Simulation summary

crystal, symmetry, theory, result
LaY5Mg4, P4/mmm, r²SCAN, magnetisation μ_0M 0.021 T; degree of spin polarisation at the Fermi energy -12 %
Co1 Fe6 Rh1, No. 65, r²SCAN, magnetisation μ_0M 2.34 T; degree of spin polarisation at the Fermi energy -20 %
Co3 Cr2 Ir3, No. 38, r²SCAN, magnetisation μ_0M 0.16 T; degree of spin polarisation at the Fermi energy -19 %
GaUI4, C2/m, r2SCAN+rVV10, magnetisation μ_0M 0.14 T
VPd5P, P4/mmm, r²SCAN, magnetisation μ_0M 0.24 T; degree of spin polarisation at the Fermi energy 58 %
Cu3 Ni1, No. 65, r²SCAN, magnetisation μ_0M 0.087 T; degree of spin polarisation at the Fermi energy -21 %
Al4 Co3, No. 166, r²SCAN, magnetisation μ_0M 0.41 T; degree of spin polarisation at the Fermi energy -24 %
F6 K2 Re1, No. 136, r²SCAN, magnetisation μ_0M 0.21 T
Cr1 Ni1, No. 123, r²SCAN, magnetisation μ_0M 0.094 T; degree of spin polarisation at the Fermi energy 9 %
Cl6 Li1 Np1 Rb2, No. 12, r2SCAN+U, magnetisation μ_0M 0.16 T
Magnéli phase Ti7O13, -, r2SCAN+U, magnetisation μ_0M 0.055 T
Co1 Ni2, No. 12, r²SCAN, magnetisation μ_0M 1.19 T; degree of spin polarisation at the Fermi energy -76 %
Tl4Ce3PuSe8, R-3m, r2SCAN+rVV10, magnetisation μ_0M 0.19 T
FeZn3, Pm-3m, r²SCAN, magnetisation μ_0M 0.50 T; degree of spin polarisation at the Fermi energy -26 %
K2InPuBr6, P21/c, r2SCAN+rVV10, magnetisation μ_0M 0.17 T
Sb2 Se4 V1, No. 12, r2SCAN+rVV10, magnetisation μ_0M 0.19 T